r²SCAN predicts that a Ni interstitial in zircon-type ZrSiO4 (remark: a lower state may be missing) has a unpaired electrons (charge +3) of 1, a unpaired electrons (charge +2) of 2, a unpaired electrons (charge +1) of 1, a unpaired electrons (charge 0) of 0.0, a unpaired electrons (charge -2) of 0.0 and a local moment on the Ni atom (charge +3, in its PAW sphere) of 0.84 μB. r²SCAN predicts that Cd on Hf's site in HfZrO4 in P-1 (an ordered alloy) has a unpaired electrons (charge 0) of 0.0, a unpaired electrons (charge -1) of 1 and a unpaired electrons (charge -2) of 0.0.